N12 gives ordered Sn0.125Ge0.75Si0.125 (P3m1, no. 156) a theoretical band gap of 0.00 eV.
HSE12s gives NbZr2CN (C2, no. 5) a theoretical band gap of 0.00 eV.
r²SCAN predicts that Ga4HgSb4Te (R3m, no. 160) ([11-20] axis strained by +2%, remaining dimensions unchanged) has a mean distance to the nearest neighbour of 2.673 Å, a shortest distance from Ga to its first shell of neighbours of 2.642 Å and a longest distance from Ga to its first shell of neighbours of 2.700 Å.
HSE06 predicts that zinc diphosphide (P6_3/mmc, no. 194) (remark: without LO-TO splitting) has a highest zone-center phonon frequency of 413 cm⁻¹.